First-principles data

Formula, Symmetry, System, observed, Theory, Remark, Result
"fluorinated rutile TiO2(110), with 5.2 terminal F and 5.2 bridging F per nm²", -, "band of the Ti-F stretch of F bonded to Ti (mixed with the motion of the slab's own bonds; one mode per cell), 1.1 nm² cell", -, r2SCAN+rVV10, not checked against measurements; one of several forms of this termination, IIR per cell (E ⊥ surface) 390 km/mol
alpha-quartz silicon(IV) oxide, P3₂21, "N_O–Mg_Si, charge -1, spin 1, about C1 symmetry, nucleus: O with 2 Si at 1.60 to 1.62 Å, 2.69 Å from the atom with the most spin", -, PBEsol on HSE06 geometries, -, Fermi contact hyperfine coupling a_iso of ¹⁷O -0.15 MHz; ¹⁷O anisotropic hfi parameter (A∥ − a)/2 -3.35 MHz; ¹⁷O quadrupolar coupling constant CQ -4.85 MHz; Voronoi spin population of the atom 0.044 electrons
gas-phase reaction GaH2(OMe) → GaH + MeOH, -, -, -, transition-state theory on CCSD(T)//PBE0-D3(BJ), not checked against measurements, log10(k∞/s⁻¹) at 200 °C -12.2; log10(k∞/s⁻¹) at 300 °C -7.7; log10(k∞/s⁻¹) at 400 °C -4.5
zinc-blende GaAs, F-43m, O on As's site, "GaAs (F-43m): defect level below the conduction band = 0.17 eV (for O, donor)", G0W0@r2SCAN + r2SCAN relaxation energies, "spin-orbit coupling matters here, and is left out; a charge may not be stable; not converged with the cell's size; not checked against measurements", (+/0) charge transition level above the VBM 1.05 eV